crystal  theory  remark  result
I-42m Cu2CdGeTe4(001) on F-43m SiC(100)  r2SCAN+rVV10 with HSE06 band edges  -  valence band offset E<sub>v</sub>(Cu<sub>2</sub>CdGeTe<sub>4</sub>) − E<sub>v</sub>(SiC) 2.06 eV; conduction band offset E<sub>c</sub>(Cu<sub>2</sub>CdGeTe<sub>4</sub>) − E<sub>c</sub>(SiC) 0.360 eV
Fm-3m NiSi2(110) on R3c LiNbO3(11-20)  r2SCAN+rVV10  this method failed a lab check: work of separation  ideal work of separation (W<sub>sep</sub>) 1.21 J m⁻²
TaB(010)/AlP(110) Schottky contact  r2SCAN+rVV10 with HSE06 band edges  this method failed a lab check: a barrier's change between two metals on one substrate  Schottky barrier to the conduction band 0.979 eV; Schottky barrier to the valence band 1.29 eV
BaCu<sub>2</sub>O<sub>2</sub>(001) covered by Li<sub>3</sub>NbO<sub>4</sub>(100)  r2SCAN+rVV10 with HSE06 band edges  -  valence band offset E<sub>v</sub>(Li<sub>3</sub>NbO<sub>4</sub>) − E<sub>v</sub>(BaCu<sub>2</sub>O<sub>2</sub>) -2.15 eV; conduction band offset E<sub>c</sub>(Li<sub>3</sub>NbO<sub>4</sub>) − E<sub>c</sub>(BaCu<sub>2</sub>O<sub>2</sub>) 0.746 eV